## intermediate complex in the ligand exchange IrCl(CO)3 + BH3 → IrH(CO)3 + BH2Cl in the gas phase, in the singlet state, with the new bonds and those yet to be cleaved
PW6B95-D3(BJ)//ωB97X-D3(BJ) results
remark: not checked against measurements
298 K enthalpy referenced to the isolated reactants: -83.9 kJ/mol

## reactant complex of the gas-phase oxidative addition Ru(dmbd)(CO)2 + SiH2Cl2 → Ru(SiH2Cl)(dmbd)Cl(CO)2, singlet; dmbd: 2,3-dimethylbutadiene
PW6B95-D3(BJ)//ωB97X-D3(BJ) results
remark: not checked against measurements
298 K enthalpy referenced to the isolated reactants: -119.7 kJ/mol